First-principles data

According to SCAN, NbW (space group Cmmm) (remark: doubtful: it includes the strain energy of another functional's geometry) has an energy relative to the Cmme structure of -12.62 meV/atom.